DFT results

ordered W$_{0.5}$Mo$_{0.5}$S$_{0.5}$Se$_{1.5}$, nanosheet | r2SCAN (remark: doubtful) | ionization potential 5.74 eV
SnFeLaSrO$_6$ in Pc, Mn$_{Fe}$, sublattice concentration 1/4 | r²SCAN+rVV10 (remark: not the ground state) | net spin moment of the cell 19 μB | largest spin moment on one atom 4.049 μB
ordered RuGe$_{0.25}$Si$_{0.75}$ in P4/mmm, Ga$_{Ge}$, sublattice concentration 1/4 | PBEsol | density of states within about 0.4 eV of the Fermi level 0.188 states/eV per atom
L12 AuCu3 in Pm-3m, Hf substituting for Au, 1 in 8 | r2SCAN | substitution energy 0.20 eV
ordered ScOCl$_{0.5}$Br$_{0.5}$ in Pmm2, nanosheet, 3L | HISS | calculated band gap 5.38 eV
PdCoSi in P4/nmm, Ge$_{Si}$, sublattice concentration 1/8 | PBEsol | density of states within about 0.4 eV of the Fermi level 0.887 states/eV per atom
BaMgO2 in Pnma | SevenNet-0 (machine-learned potential) | shear modulus (Hill average) 41.63 GPa | Young's modulus (Hill average) 105.9 GPa | Poisson's ratio (Hill average) 0.271 | longitudinal speed of sound in a polycrystal 5.197 km/s | transverse speed of sound in a polycrystal 2.911 km/s | elastic Debye temperature 380.0 K
La2FeAlO6 in I4/m, (100) surface, 5.4 Å film | HSE06 (remark: not the ground state) | net moment 0.50 μB per atom